According to r2SCAN on HSE06 geometries, the Zr_Si-Na_i associate in low quartz (silica) (charge 0, spin 1/2, about C1 symmetry, nucleus: O with 1 Si at 1.59 Å, 1 Zr at 2.06 Å and 1 Na at 2.25 Å, 2.06 Å from the atom with the most spin) (remark: this charge is never the stable one) has a ¹⁷O quadrupolar coupling constant C_Q of -2.68 MHz and a net spin within the atom's Voronoi cell of 0.054 electrons.